Simulation summary

One impact of a neutral 15 eV He atom on bare W(100) (incident along the normal, on a line that passes 1.19 Å from W at the top and 1.11 Å from W 1.5 Å below the top, slab at 0 K) was studied in r2SCAN molecular dynamics (remark: one trajectory, not a mean), where its kinetic energy of the atoms that stay (at the run's end, after 109 fs) equals 0.51 eV, its gain in potential energy (at the run's end, after 109 fs) equals 0.79 eV and its energy carried off by the damping that stands for the surrounding solid (at the run's end, after 109 fs) equals 0.13 eV. gas-phase negative ion formation via e⁻ + CoOI2 → CoI2⁻ + O was studied in CCSD(T)//ωB97X-D3(BJ) (remark: not checked against measurements; a ground state's spin is unsure), where its thermochemical threshold energy at 0 K equals -0.85 eV.